Simulation summary

HSE06 predicts that Co on Si's site in 3C-SiC (F-43m) (3C polytype, charge 0, spin 1/2, about Cs symmetry, nucleus: C with 3 Si at 1.85 to 1.86 Å and 1 Co at 1.94 Å, 1.94 Å from the atom with the most spin) has an isotropic ¹³C hyperfine coupling constant of 28.0 MHz, a ¹³C anisotropic hyperfine parameter b (A∥ = a + 2b) of 12.4 MHz, a ∫(ρ↑ − ρ↓) dV over the atom's Voronoi cell of 0.096 electrons, a site-projected net spin of s character (PAW sphere) of 0.005 electrons and an integrated p spin density inside the atomic PAW sphere of 0.040 electrons.
r²SCAN on HSE06 geometries gives substitutional palladium in C (Fd-3m) (charge -2, spin 1, about C3v symmetry, nucleus: C with 4 C at 1.49 to 1.57 Å, 2.56 Å from the atom with the most spin, mean of 6 alike) (remark: in a test radical the isotropic part was over 25% off the all-electron value) an isotropic ¹³C hyperfine coupling constant of -6.59 MHz and a ¹³C anisotropic hyperfine parameter b (A∥ = a + 2b) of -0.42 MHz.